Calculated properties

Within DFT (r2SCAN), NaSF5 (space group #62) is found to have a mean Bader charge (Na) of 0.92 e, a mean Bader charge (S) of 2.44 e and a mean Bader charge (F) of -0.67 e.

Within DFT (r2SCAN), FeRhIr3B3 (iron rhodium iridium boride) (space group #47) is found to have an electrons per atom (filled shells, B 2p) of 2.4 and a band centre from the Fermi level (filled shells, B 2p) of -5.34 eV.